the gas-phase dissociative electron attachment e⁻ + ZrCpMe3 → ZrCpMe2 + CH3⁻; B2GP-PLYP-D3(BJ)//ωB97X-D3(BJ) (remark: not checked against measurements); thermodynamic threshold energy at 0 K 3.12 eV
the a fault with a vector of about [0.44 -0.38 0.5], which began as the Al-rich antiphase boundary on (2 1 0) with displacement vector 1/2[1 -1 1] in CsCl-type OsAl; RPBE (remark: not checked against measurements; it slid to another displacement vector as it relaxed); APB energy, Al-rich limit (μ_Al of elemental Al) -0.327 J/m²
the reaction Mo(CH2CHCHCH2)3* → Mo(CH2CHCHCH2)2(CH2CHCHCH)* + H* on Mo(110); optB88-vdW//rev-vdW-DF2 (remark: this method puts whole depositions too far uphill); reaction energy relative to isolated adsorbed species, without coadsorbate interactions -1.20 eV
O vacancy filled by one H in amorphous InGaZnO<sub>4</sub>, charge: -1, H–In bond: 1.71 Å, nearest O to H: 2.49 Å; r2SCAN meta-GGA (remark: a learned potential made the glass; this method's wavenumbers just missed their lab check); highest-frequency H vibrational mode (harmonic) 1818 cm^-1; Bader charge of H -0.36 e
the Al adatom on Al-terminated CsCl-type ScAl(100), ideal cut, lowest-energy termination; r2SCAN meta-GGA (remark: not checked against measurements); Vineyard effective frequency 2.0 THz; magnitude of the imaginary barrier frequency 2.2 THz
Si (silicon), Sb<sub>Si</sub>–C<sub>Si</sub> center, charge 0, spin 1/2, about C3v symmetry, nucleus: Si with 4 Si at 2.34 to 2.36 Å, 6.38 Å from the atom with the most spin, mean of 3 alike; PBEsol on HSE06 geometries; spin-up minus spin-down electron count in the atom's Voronoi cell 0.016 electrons
gaseous ScCp, name: (cyclopentadienyl)scandium; r²SCAN-D4//ωB97X-D3(BJ) (remark: the singlet is spin-contaminated, so the true gap is probably about twice this); ΔE<sub>elec</sub>(singlet − triplet) 0.19 eV
amorphous indium gallium zinc oxide with an atomic ratio of In:Ga:Zn = 1:4:1, Ga atom (bonded to 4 O; 3.93 Å from the defect) at an O vacancy (charge 0; the missing O was bonded to 3 Ga; nearest metals Ga at 1.4 Å, Ga at 1.6 Å, Ga at 2.1 Å, Ga at 2.8 Å and Ga at 3.4 Å); r2SCAN meta-GGA (remark: not checked against measurements; a learned potential made the glass; with the core hole its sign may differ); Ga 1s binding energy shift in the initial-state approximation, relative to the Ga mean in the pristine film 0.02 eV; initial-state Ga 1s core-level shift (CLS) from the same atom's binding energy in the pristine structure 0.01 eV
amorphous In-Ga oxide (In:Ga = 1:2), In atom (neighbours O at 2.08, 2.09, 2.23, 2.28, 2.30 and 2.38 Å; nearest metal In at 3.03 Å; 4.56 Å from the defect) at an O vacancy (charge +1; the missing O was bonded to 2 In and 1 Ga; nearest metals Ga at 1.9 Å, In at 2.7 Å, Ga at 3.0 Å, Ga at 3.2 Å and In at 3.2 Å); LAK on r²SCAN geometries (remark: a learned potential made the glass; it may ionize in a larger cell; this form is never the stable one in HSE06); spin-up minus spin-down s-electron count in the atomic PAW sphere 0.002 electrons; p-projected spin density integrated over the atomic PAW sphere 0.000 electrons; net spin of d character in the atom's projector augmented-wave sphere 0.000 electrons
a-GaZnO (Ga:Zn = 5:1), O atom (bonded to 2 Ga and 1 Zn; 2.63 Å from the defect) at an O vacancy holding one H (charge -1; as H on metal; the missing O was bonded to 3 Ga; nearest metals Ga at 1.6 Å, Ga at 1.8 Å, Ga at 2.1 Å, Ga at 3.4 Å and Ga at 3.4 Å); r2SCAN meta-GGA (remark: not checked against measurements; a learned potential made the glass; metals trap two of the electrons, and in HSE06 such forms are almost never as stable as charge +1; without the cell's charged background, about 0.2 eV higher per unit of positive charge; with the core hole its sign may differ); O 1s binding energy shift in the initial-state approximation, relative to the O mean in the pristine film -1.04 eV; initial-state O 1s core-level shift (CLS) from the same atom's binding energy in the pristine structure -0.07 eV
gaseous TaF5(OMe2), name: (dimethyl ether)pentafluorotantalum; binary-encounter-Bethe (BEB) theory on Hartree-Fock orbitals with an ωB97M-V threshold (remark: not checked against measurements; Hartree-Fock's electronic state may differ from DFT's); total electron ionization cross section at 12 eV 0.00342 Å²; total electron ionization cross section at 15 eV 0.199 Å²; total electron ionization cross section at 20 eV 1.55 Å²; total electron ionization cross section at 30 eV 6.04 Å²; total electron ionization cross section at 50 eV 11.0 Å²; total electron ionization cross section at 70 eV 13.0 Å²
Er-substituted m-phase HfO<sub>2</sub> (P21/c) with an Er cation fraction of 6.25% and a compensating O-vacancy fraction of 1.56%, zero pressure, one Hf<sub>30</sub>Er<sub>2</sub>O<sub>63</sub> SQS; r2SCAN meta-GGA (remark: not checked against measurements); minimum pseudocubic lattice parameter 5.147 Å; intermediate-length cell edge in the pseudocubic setting 5.188 Å; largest of the three pseudocubic cell lengths 5.316 Å
gas-phase reaction SnMe3(NHiPr) → SnMe3(NH2) + propene; CCSD(T)//PBE0-D3(BJ) (remark: not checked against measurements); one-step activation enthalpy at 298 K 265.2 kJ mol⁻¹
beta-silicon nitride, K<sub>i</sub> defect, at the lowest point of the migration energy curve; HSE06 hybrid DFT (remark: not checked against measurements); relaxation volume for q = +1, E<sub>F</sub> at the VBM 5.5 Å^3; relaxation volume in charge state +1 with the Fermi level at the conduction band minimum 7.8 Å^3
the gas-phase reaction SiMe3(OCH2CF3) → SiMe3 + OCH2CF3; ωB97M(2)//PBE0-D3(BJ) (remark: not checked against measurements); DH_298 (bond dissociation enthalpy) 505.5 kJ mol⁻¹
freestanding (110)-oriented HfO<sub>2</sub> thin film 8 cation layers thick, cut from the ferroelectric orthorhombic Pca2_1 phase, polar axis [001], HF-covered surfaces (3 HF/36 Å² each); one-shot HSE06 on r²SCAN+rVV10 orbitals and geometries (remark: not checked against measurements; sensitive to the arrangement of H); change in ionization potential relative to the bare film (from the bulk VBM, averaged over both surfaces) 1.66 eV
gas-phase reaction Mo(cyclo[CH2CHCHCHCHCHCH])(CO)2 + B(OH)(OSiH3)2 → MoH(cyclo[CH2CHCHCHCHCHCH])(OB(OSiH3)2)(CO)2, second reactant: a molecular model of boron's hydroxyl; surface modeled: silica; ωB97X-D3(BJ); Hirshfeld charge on Mo in the product 0.43 e
methylated a-SiO<sub>2</sub> representing SiOCH, with surface densities of 2.8 nm⁻² for Si-CH<sub>3</sub> and 1.4 nm⁻² for OH, reaction [C2H3O2]* + Ru(C6H6)(chd) → [C2H3O2]Ru(C6H6)* + chd (Ru(C6H6)(chd) = (benzene)(1,3-cyclohexadiene)ruthenium) at a full inhibitor layer of acetic acid (bound by AcOH + OH* → C2H3O2* + H2O; 0.7 per nm²), 1.45 nm² periodic slab model; rev-vdW-DF2//r²SCAN+rVV10 (remark: not checked against measurements; from a constrained structure, not a true saddle; one patch of a glass that a learned potential made; the products lie above the transition state; the slab may have a lower form); E<sub>TS</sub> − E(separated reactants) 2.52 eV
protonolysis reaction ScCl<sub>3</sub> + (CH<sub>3</sub>)<sub>3</sub>CNH<sub>2</sub> → Sc((CH<sub>3</sub>)<sub>3</sub>CNH)Cl<sub>2</sub> + HCl in the gas phase; collision-limit rate theory on PBE0-D3(BJ)//ωB97X-D3(BJ) (remark: the same calculation in ωB97M-V missed its lab check on rates; no saddle was found, and the real rate may be far lower; the pair may be trapped as a complex); common logarithm of an upper bound on the second-order rate coefficient in cm³ molecule⁻¹ s⁻¹ at 100 °C in the infinite-pressure limit -22.6; common logarithm of an upper bound on the second-order rate coefficient in cm³ molecule⁻¹ s⁻¹ at 200 °C in the infinite-pressure limit -20.0; common logarithm of an upper bound on the second-order rate coefficient in cm³ molecule⁻¹ s⁻¹ at 300 °C in the infinite-pressure limit -18.4; common logarithm of an upper bound on the second-order rate coefficient in cm³ molecule⁻¹ s⁻¹ at 400 °C in the infinite-pressure limit -17.2
amorphous indium gallium zinc oxide with an atomic ratio of In:Ga:Zn = 4:1:1, O atom (neighbours Ga at 1.87 Å (which has 5 O), In at 2.08 Å (6 O), In at 2.14 Å (5 O); 2.56 Å from the defect) at an O vacancy (charge 0; the missing O was bonded to 3 In and 1 Zn; nearest metals In at 1.7 Å, In at 2.1 Å, Zn at 2.3 Å, In at 2.4 Å and Zn at 3.3 Å); r²SCAN with a full core hole (remark: such values missed their lab check; a learned potential made the glass; it may ionize in a larger cell); shift in the O K-edge absorption threshold with respect to the same atom without the defect -0.13 eV; change in oxygen K-edge X-ray absorption centroid energy from that of the same atom without the defect 0.09 eV
Ru(tmm)(CO) adsorbed on Ru/Si-terminated CsCl-type RuSi(110), tmm: trimethylenemethane; rev-vdW-DF2; shortest interfacial Ru–Si bond, adsorbate Ru to surface Si 2.25 Å; shortest Ru-Ru bond length at the adsorbate/surface interface 2.73 Å; shortest interfacial C–Ru bond, adsorbate C to surface Ru 2.17 Å; longest ruthenium-carbon bond length in the adsorbate 2.21 Å; r<sub>max</sub>(C–C), adsorbate-internal bonds 1.50 Å; C–O bond distance in the adsorbate 1.18 Å
the reaction chain-C6* → 2 CCC* on Al/Ir-terminated IrAl(110), chain-C6: a chain of bare carbon atoms; optB88-vdW//rev-vdW-DF2 (remark: the same calculation in rev-vdW-DF2 missed its lab check); E<sub>a</sub> from the adsorbed reactant 1.85 eV
beta-gallium oxide, Ag<sub>Ga</sub> defect, 4i lattice site, nearest-neighbour shell of 6 O atoms, mean separation 2.00 Å; HSE06 hybrid DFT (remark: this charge state isn't settled); nearest-neighbour Ag–O distance, charge state +2 1.97 Å; silver displacement from the lattice site in the +2 charge state 0.07 Å; nearest-neighbour Ag–O distance, charge state +1 1.97 Å; silver displacement from the lattice site in the +1 charge state 0.04 Å; nearest-neighbour Ag–O distance, charge state 0 2.07 Å; silver displacement from the lattice site in the 0 charge state 0.02 Å
gas-phase dissociative electron attachment e⁻ + NsBu2 → CH3CH2CH(CH3)N + CH3CHCH2CH3⁻, parent molecule: di-sec-butylaminyl radical; CCSD(T)//ωB97X-D3(BJ) (remark: not checked against measurements); thermodynamic threshold energy at 0 K 3.32 eV
the reaction CHCO* → CHC* + O* on Rh(211); rev-vdW-DF2; C–O distance in the transition state, breaking bond 1.99 Å; magnitude of the TS imaginary frequency with the slab atoms held fixed 395 cm^-1; Bader charge on the adsorbate in the transition state (net) -1.03 e; zero-point energy correction to the forward activation energy -0.06 eV
gas-phase dissociative ionization e⁻ + AlEtCl → AlEt⁺ + Cl + 2 e⁻; B2GP-PLYP-D3(BJ)//ωB97X-D3(BJ) (remark: not checked against measurements); thermodynamic threshold energy at 0 K 11.06 eV
Mg-substituted m-phase HfO<sub>2</sub> (P21/c) with a Mg cation fraction of 3.12% and a compensating O-vacancy fraction of 1.56%, in-plane lattice fixed to the polar phase's (001) plane at 0% biaxial strain, most stable orientation of this phase, one Hf<sub>31</sub>MgO<sub>63</sub> special quasirandom structure; r2SCAN meta-GGA (remark: not checked against measurements); relative energy with respect to the ferroelectric Pca2_1 film -52.9 meV per formula unit
Si<sub>0.5</sub>Ge<sub>0.5</sub>(100)(2×1) with one F per dimer atom, etch step F(g) → F (on the site's own Si), with the surface's Si-Si parted (the first reaction of F• near the Si-Ge back bond of (*Ge)(*Si)SiF2; once the site has reacted with 1 F2), one Si at the site starts with bonds of 1.59 and 1.59 Å to F, 2.34 Å to another Si and 2.38 Å to Ge, simulation cell of 1.22 nm²; RPBE//r²SCAN+rVV10 (remark: not checked against measurements; one random arrangement of the alloy); reaction energy relative to the separated reactants -3.71 eV
alpha-alumina (space group R-3c, #167), P<sub>Al</sub> defect, charge +2, atom: Al with 6 O at 1.81 to 2.24 Å, 3.6 Å from the defect; r2SCAN meta-GGA; Al Bader charge q (ground state) 2.51 e; change in Al Bader charge relative to the perfect crystal 0.00 e
amorphous In<sub>2</sub>O<sub>3</sub>, O atom (bonded to 4 In; 2.90 Å from the defect) at an O vacancy (charge +2; the missing O was bonded to 4 In; nearest metals In at 1.9 Å, In at 2.3 Å, In at 2.6 Å, In at 2.8 Å and In at 3.0 Å); r2SCAN meta-GGA (remark: such values missed their lab check; a learned potential made the glass); ¹⁷O quadrupole coupling C_Q (eQV_zz/h) -1.06 MHz; asymmetry parameter η of the electric field gradient tensor 0.86
gallium dangling bond back-bonded to three nitrogen atoms near the interface of HfO<sub>2</sub> with the (0001) surface of GaN, 0.7 Å into the GaN from interface 1, the Ga face, (0001), of GaN against HfO2, total charge 0, reaction: Ga• + H2 → Ga-H + H; HSE06 hybrid DFT (remark: one path at one site in one model; the end was held apart, and is no minimum; the released atom ends up bonded, not free; not checked against measurements); reaction energy, ΔE 0.87 eV
Cu substituting for one Si atom in the outermost atomic layer of Si-terminated CoSi<sub>2</sub>(111); rev-vdW-DF2; Cu height above the topmost atoms of the clean surface 0.04 Å; displacement Δr of Cu from its nominal lattice site 0.04 Å; Cu–Co NN distance 2.35 Å; Cu–Si NN distance 2.64 Å; Bader charge on Cu 0.06 e; maximum host-atom displacement 0.07 Å